Simulation summary

Task: estimate the MVS result for a neutral Ga-on-N antisite (next to 1 Ga) in Ca2InGaN2 (space group P4mm) (24-atom cell).
Answer: DOS near E_F (about ±0.4 eV) 0.189 states/eV per atom